compound; case; method; remark; result
a-SiO₂ with a surface OH coverage of 4.1 per nm²; "reaction O-[C3H9Si]* + Cu(hfac)2 → O-Cu(hfac)* + [C3H9Si]hfac (Cu(hfac)2 = bis(hexafluoroacetylacetonato)copper) at a full inhibitor layer of (dimethylamino)trimethylsilane (bound by SiMe3(NMe2) + H* → SiC3H9* + C2H7N; 2.8 per nm²), less one molecule per cell,, 1.45 nm² of surface per supercell"; ωB97M-V//r²SCAN+rVV10; "not checked against measurements; one patch of a glass that a learned potential made; the slab has a lower form"; "ΔE_rxn (separated reactants → adsorbed products) 0.47 eV; reaction energy to the fully separated products, referenced to the separated reactants 1.30 eV"
TiN(100) (clean surface); "reaction [CH3O3S]* + MoCl5 → Cl* + [CH3O3S]MoCl4* at a full inhibitor layer of methanesulfonic acid (bound by MeSO3H → CH3SO3* + ½ H2; 5.6 per nm²), less one molecule per cell,, 1.78 nm² of surface per supercell"; optB88-vdW//r²SCAN+rVV10; "not checked against measurements; from a constrained structure, not a true saddle"; ETS relative to the separated reactants 2.63 eV